First-principles data

According to r2SCAN, TaWIr2 [Pmma] has a resistivity times mean free path along worst axis of 10.7 ×10⁻¹⁶ Ω m².
At the r2SCAN level, intermetallic Mn₃Fe₄ [I4/mmm, #139] shows an energy of formation of 0.06 eV per atom.
According to r2SCAN, intermetallic Zr₅Co₂Au₂ [Cmce, #64] has a states at the Fermi level per eV per atom of its element (Zr 4d) of 0.99, a states at the Fermi level per eV per atom of its element (Co 3d) of 0.61 and a states at the Fermi level per eV per atom of its element (Au 5d) of 0.093.
At the r2SCAN level, Y₄PNSe₂ [P2/m, #10] shows a resistivity times mean free path along worst axis of 35.8 ×10⁻¹⁶ Ω m².